DFT results

Task: estimate the DD-RSH-CAM result for interstitial Au in luzonite Ga3AlAs4 (P-43m) (an ordered alloy) (remark: a lower state may be missing; spin-orbit coupling matters here, and is left out; less sure for a partly filled d or f shell; this method missed its lab check).
Answer: transition level above valence band (+1/-1) 1.32 eV and transition level below conduction band (+1/-1) 0.57 eV